the first intermediate in the aqueous cleavage of the Si-O bond of Si(CH2NH2)(OH)2-OSiH3 (a cluster model of a low-k film or a silane's monolayer) by water (helped by H3PO4), 3 further explicit waters, etchant at 1 mol/L, associative path; at this point: adduct
functional: B3LYP-D4/C-PCM
d(Si–O) for the bond to the leaving group: 1.700 Å

monoclinic HfO2 (P21/c), Li on Hf's site, charge -1
functional: r2SCAN
Bader partial charge q on one oxygen atom lying 1.9 Å from the defect center: -1.27 e
Bader partial charge q on one oxygen atom lying 2.0 Å from the defect center: -1.33 e
Bader partial charge q on one oxygen atom lying 2.1 Å from the defect center: -0.71 e
Bader partial charge q on one oxygen atom lying 2.2 Å from the defect center: -1.33 e
Bader partial charge q on one oxygen atom lying 2.3 Å from the defect center: -0.75 e
Bader partial charge q on one oxygen atom lying 2.5 Å from the defect center: -1.32 e

the gas-phase dissociative electron attachment e⁻ + HfCl3(OH) → HfCl3 + OH⁻
functional: CCSD(T)//ωB97X-D3(BJ)
remark: not checked against measurements
thermochemical reaction threshold ΔE(0 K): 4.02 eV

hydroxylated monoclinic ZrO2(-111), with 4.5 bridging OH per nm², reaction RuCpEt(CO)2 → Ru(C5H5)Et(CO)* + CO (RuCpEt(CO)2 = dicarbonyl(cyclopentadienyl)(ethyl)ruthenium), 1.33 nm² cell
functional: rev-vdW-DF2//r2SCAN+rVV10
remark: not checked against measurements
energy of the adsorbed products relative to the separated reactants: 0.18 eV
reaction energy between isolated reactants and isolated products: 0.63 eV
by-product desorption energy: 0.45 eV

reaction Ru(Me-amd)2(CO)2* + H* → Ru(Me-amd)(CO)2* + HMe-amd* on Ru(10-11), HMe-amd: N,N'-dimethylacetamidine, Me-amd: N,N'-dimethylacetamidinate
functional: rev-vdW-DF2
remark: this method puts whole depositions too far uphill
energy of reaction with all species adsorbed separately: -0.75 eV

amorphous 3:2:1 indium-gallium-zinc oxide, O vacancy (charge +1; the missing O was bonded to 1 In, 2 Ga and 1 Zn; nearest metals In at 2.0 Å, Ga at 2.0 Å, Zn at 2.5 Å, Ga at 2.5 Å and Ga at 3.5 Å)
functional: HSE06
remark: not checked against measurements; a learned potential made the glass
energy relative to the average of the two neighboring charge states (positive if this form is never stable): 0.89 eV

InGaZnO4 (amorphous, quench rate = 3 K/ps), Ga atom (bonded to 4 O; 2.94 Å from the defect) at an O vacancy holding two H (charge +2; as one H on metal and a hydroxyl; the missing O was bonded to 1 In, 1 Ga and 1 Zn; nearest metals In at 2.0 Å, Ga at 2.0 Å, Zn at 2.5 Å, Zn at 2.9 Å and Ga at 2.9 Å)
functional: r2SCAN
remark: such values missed their lab check; a learned potential made the glass
⁷¹Ga quadrupole coupling C_Q (eQV_zz/h): 22.9 MHz
electric field gradient asymmetry parameter: 0.82

reaction Nb(CH3)3Cl2(g) + 7 SiH4(g) → NbSi2(s) + 3 SiH3CH3(g) + 2 SiH3Cl(g) + 13/2 H2(g)
functional: optB88-vdW//rev-vdW-DF2
remark: this method missed its lab check, putting depositions too far uphill
reaction energy without zero-point or thermal corrections: -3.47 eV
Gibbs free energy change at 200 °C for gaseous reactants and products each at 1 bar: -5.25 eV
Gibbs free energy change at 300 °C for gaseous reactants and products each at 1 bar: -5.59 eV
Gibbs free energy change at 400 °C for gaseous reactants and products each at 1 bar: -5.96 eV

the sublimation Zr2(NMe2)8(s) → Zr2(NMe2)8(g), molecular crystal, space group C2/c, 2 formula units per primitive cell, hypothetical packing copied from the Hf analogue
functional: rev-vdW-DF2
remark: this method missed its lab check on differences between like compounds; probably too high, as the crystal has no thermal expansion or disorder; a very soft mode may overstate the entropy and pressure
entropy change from crystal to vapour at 298 K and a pressure of 1 bar: 243 J/(mol K)

amorphous In-Ga-Zn oxide (In:Ga:Zn = 4:1:1), In atom (with a share of the trapped electrons; neighbours O at 2.15, 2.18, 2.19 and 2.28 Å; nearest metal In at 2.81 Å; 3.21 Å from the defect) at interstitial H (charge -1; as a hydroxyl; nearest metals Ga at 2.3 Å, In at 2.4 Å, In at 2.6 Å, Zn at 2.7 Å and In at 2.7 Å)
functional: LAK on r2SCAN geometries
remark: such values missed their lab check, which had only other elements; a learned potential made the glass; metals trap two of the electrons, and in HSE06 such forms are almost never as stable as charge +1
QCC C_Q for In-115: -248 MHz
electric field gradient asymmetry parameter: 0.57

Sn(C2O4)(OH)2²⁻ (aq), distorted seesaw, singlet, ligand bound by 2 carboxyl O; ligand, in any protonation state: oxalate
functional: B3LYP-D4/C-PCM with no outer waters
largest harmonic wavenumber: 3791 cm-1

the reaction CHNH2* → CHNH* + H* on Ni-terminated δ-Ni2Si(100) (axes b < a < c)
functional: r2SCAN+rVV10//rev-vdW-DF2
remark: not checked against measurements
energy of reaction with all species adsorbed separately: -0.12 eV

the aqueous cleavage of the Si-N bond of Si(CH2SiH3)(OH)2-NHSiH3 (a cluster model of SiCN) by water, 3 further explicit waters, in pure water, direct path with no adduct
functional: LC-ωPBE-D3(BJ)/SMD//B3LYP-D4
remark: this method missed its lab check; the change with temperature is unreliable; ωB97M-V's Si-N barriers are far below those from measured etch rates
log10(k_Eyring/s⁻¹) per bond at 80 °C in pure water: -2.7
log10(k_Eyring/s⁻¹) per bond at 160 °C in pure water: -1.5

beta-Si3N4 (0001) surface, 6.0 NH2/nm² + 6.0 NH/nm², reaction N-Hf(NEtMe)3* + NH3 → N-Hf(NH2)(NEtMe)2* + HNEtMe (co-reactant's ligand exchange; following N-H* + Hf(NEtMe)4 → N-Hf(NEtMe)3* + HNEtMe; the grafted Hf is bonded to one NH and one NH2 of the surface), cell cross-section 1.50 nm² parallel to the surface
functional: transition-state theory on ωB97M-V//r2SCAN+rVV10
remark: r2SCAN+rVV10 missed its lab check on barriers
base-10 logarithm of the rate constant (s⁻¹) at 300 °C, with the adsorbed state as the initial state: 5.2
base-10 logarithm of the rate constant (s⁻¹) at 400 °C, with the adsorbed state as the initial state: 6.4

self-trapped-hole peroxide center with net charge +2 in amorphous In-Zn mixed oxide ([In]:[Zn] = 1:3), on atoms up to a few Å from an O site at the VB top, whose original bonds measured 1.91, 2.06 and 2.08 Å to Zn and 2.15 Å to In
functional: HSE06 (relaxed in HSE06)
remark: a learned potential made the glass; not checked against measurements, and a related check on crystals missed; one site in one model
effective correlation energy U: -0.46 eV

(Sr, Mo) co-doped monoclinic ZrO2 (P21/c) with 3.12% Sr and 3.12% Mo on the cation sites, no applied stress, one SQS realization with cell contents Zr30SrMoO64
functional: PBEsol
remark: not checked against measurements
ε_∞ (mean): 5.43